Crystal, Space group, Functional, Frequency ω of the strongest infrared-active mode [1/cm], IR intensity of the most intense mode [km/mol], Total infrared absorption intensity [km/mol], Highest longitudinal-optic (LO) polar mode frequency [1/cm]
CrHfNbO6, P42nm, r²SCAN+U and HSE06, 313, 2387, 13538, 794
ferrous pyrophosphate, "P-1, No. 2", PBEsol+U, 1046, 2238, 9119, 1185
magnesium hexafluoroantimonate, "C2, No. 5", r²SCAN+rVV10 and r²SCAN, 589, 538, 3040, 733
potassium ditungstate, "P2_1/c, No. 14", DFT (r2SCAN), 714, 3436, 12602, 927
Gd3YO6, "R-3, No. 148", r²SCAN and HSE06, 304, 2756, 8352, 614
vanadium(II) bromide, "P-3m1, No. 164", r²SCAN+U+rVV10 and HSE06, 222, 192, 219, 268
Bi2O2(SO4), "C2/c, No. 15", DFT (r2SCAN), 1067, 1522, 9419, 1178
LaMnGeO5, P-1, r²SCAN+U and HSE06, 605, 1324, 6417, 815